(111) surface of germanium with every outermost atom terminated by a single hydrogen atom, etch step (*Ge)SiH2F + HF(g) → *GeH + SiH2F2(g) (HF breaking the last Si-Ge back bond), periodic slab with a lateral area of 1.25 nm² by HSE06-D3(BJ)//r²SCAN+rVV10 with a ωB97M-V cluster correction (remark: not checked against measurements) -> adsorption energy before reaction (negative if bound) -0.27 eV, reaction energy (from the separated reactants to the separated products) -1.14 eV, reaction energy (from the separated reactants to the adsorbed products, before desorption) -1.28 eV, desorption energy of the gaseous product 0.14 eV
Si0.5Ge0.5(100), with OH on each dimer's Si and H on its Ge, on alternate sides of the row, etch step (*GeH)(*Si)2Si(OH) + HF(g) → (*Si)2SiF(OH) + *GeH2 (HF breaking the Si-Ge dimer bond), at a site where one Si atom starts bonded to O at 1.66, Si at 2.35, Si at 2.37, Ge at 2.47 Å, 1.22 nm² cell by rev-vdW-DF2//r²SCAN+rVV10 (remark: not checked against measurements; one random arrangement of the alloy) -> adsorption energy before reaction (negative if bound) -0.64 eV, reaction energy (from the separated reactants to the product) -1.39 eV
adsorbate-free 4H-SiC(11-20), etch step Br2(g) → Br (on 1 C and 1 Si) + Br (on 1 Si) (Br2 breaking its Br-Br bond), lateral cell area of 1.07 nm² by rev-vdW-DF2//r²SCAN+rVV10 (remark: not checked against measurements) -> adsorption energy before reaction (negative if bound) -1.41 eV, reaction energy (from the separated reactants to the product) -1.98 eV, energy of the same dissociation (from the separated reactants to its lowest product found, which may be bonded otherwise than in the equation) -3.05 eV
hydroxylated rutile-SnO2(110) carrying 4.7 terminal OH nm⁻² and 4.7 bridging OH nm⁻², reaction O-H* + ZnEt2 → O-ZnEt* + C2H6 (first ligand exchange), 1.29 nm² slab cell by RPBE//r²SCAN+rVV10 (remark: not checked against measurements; charge probably enters the slab's conduction band, so it's sensitive to the k-mesh and method; sensitive to the slab's thickness; the path was followed in a higher electronic state; the surface has already gained unpaired spins) -> adsorption energy before reaction (negative if bound) -0.15 eV
β-Si3N4(0001) (NH2: 6.0/nm², NH: 6.0/nm²), reaction Si-N-H* + AlMe3 → Si-N-AlMe2* + CH4 (next cycle's ligand exchange; following N-H* + SiCl4 → N-SiCl3* + HCl and then N-SiCl3* + NH3 → N-SiCl2(NH2)* + HCl and then N-SiCl2(NH2)* + NH3 → N-SiCl(NH2)2* + HCl and then N-SiCl(NH2)2* + NH3 → N-Si(NH2)3* + HCl; the grafted Si is bonded to one NH of the surface), periodic cell with a 1.50 nm² cross section by rev-vdW-DF2//r²SCAN+rVV10 (remark: not checked against measurements) -> adsorption energy before reaction (negative if bound) -1.44 eV, reaction energy (from the separated reactants to the separated products) -1.86 eV, reaction energy (from the separated reactants to the separated products, at the best site found) -2.18 eV, reaction energy (from the separated reactants to the adsorbed products, before desorption) -1.96 eV, desorption energy of the gaseous product 0.10 eV
α-cristobalite SiO2(101) with 4.9 NH2 per nm², etch step (*O)3SiF + HF(g) → (*O)2SiF2 + *OH (HF breaking the Si-O back bond), periodic slab with a lateral area of 1.63 nm² by r²SCAN+rVV10 (remark: not checked against measurements; the surface is metastable, as it has a lower form) -> adsorption energy before reaction (negative if bound) -0.68 eV, reaction energy (from the separated reactants to the product) 0.03 eV, reaction energy (from the separated reactants to the product, at the best site found) -0.51 eV
Si(100)-(2×1), with one OH and one H on each dimer, and every OH on the same side of the row, reaction O-H* + AlMe2(OiPr) → O-AlMe(OiPr)* + CH4 (first ligand exchange), 1.18 nm² cell by rev-vdW-DF2//r²SCAN+rVV10 (remark: not checked against measurements) -> adsorption energy before reaction (negative if bound) -1.63 eV, reaction energy (from the separated reactants to the separated products) -2.10 eV, reaction energy (from the separated reactants to the separated products, at the best site found) -2.49 eV, reaction energy (from the separated reactants to the adsorbed products, before desorption) -2.26 eV, desorption energy of the gaseous product 0.16 eV
bare monoclinic ZrO2(001), etch step Cl2(g) → Cl (on 1 O and 2 Zr) + Cl (on 1 Zr) (Cl2 breaking its Cl-Cl bond), 1.07 nm² cell by r²SCAN+rVV10 (remark: not checked against measurements; the surface is metastable, as it has a lower form) -> adsorption energy before reaction (negative if bound) -0.77 eV